Simulation summary

Compound & Symmetry & Case & Functional & Remark & Lowest principal value of the elastic dipole (positive if it expands the crystal) (charge 0) [eV] & Middle principal value of the elastic dipole (positive if it expands the crystal) (charge 0) [eV] & Highest principal value of the elastic dipole (positive if it expands the crystal) (charge 0) [eV] \\
\hline
4H-SiC & P6$_3$mc & F–Sc defect pair (F$_{\mathrm{C}}$–Sc$_{\mathrm{Si}}$), energetically preferred configuration in each charge state & HSE06 & not checked against measurements & 3.1 & 13.3 & 37.4 \\
baddeleyite-type HfO$_2$ & - & F–Zr defect pair (F$_{\mathrm{O}}$–Zr$_{\mathrm{Hf}}$), energetically preferred configuration in each charge state & DD-r²SCAN & the supercell may bias an open shell's anisotropy; not checked against measurements & -0.6 & 4.0 & 8.8 \\